Computed values

- Zr2TaRu6Al3 [Cmmm], on the lattice of Zr2TaRu6In3: r²SCAN N(E) within ~0.4 eV of E_F 0.472 states/eV per atom
- tetragonal TiSiC2 [P-4m2], +1.6% uniaxial strain along [100]: PBEsol (remark: without LO-TO splitting) highest Γ-point phonon frequency 750 cm⁻¹
- trigonal Ga3NAs2 [P3m1]: LDA V/N 18 Å³ per atom
- rhombohedral BaAgCuSi [R3m]: r2SCAN+SOC N(E) within ~0.2 eV of E_F 0.378 states/eV per atom, average v_F 6.298 10⁵ m/s
- monoclinic AlGa2P2Sb [Cm], +2% biaxial strain in the (100) plane: r²SCAN V/N 24 Å³ per atom
- tetragonal CaLa2GeO [P4/mmm], on the lattice of CaLa2SnO: r²SCAN N(E) within ~0.2 eV of E_F 0.863 states/eV per atom, ħω_p (directional average) 3.914 eV, intraband plasma energy for polarisation parallel to the basal plane 3.954 eV, ħω_p,c 3.833 eV, direction-averaged ρλ 13.73 10⁻¹⁶ Ω m², basal-plane resistivity scaling figure of merit (ρ_0λ) 13.32 10⁻¹⁶ Ω m²
- cubic HfRu3B [Pm-3m]: HSE06 (remark: without LO-TO splitting) highest Γ-point phonon frequency 656 cm⁻¹
- orthorhombic VH [Cccm]: vdW-DF3-opt2 E_form -0.2 eV per atom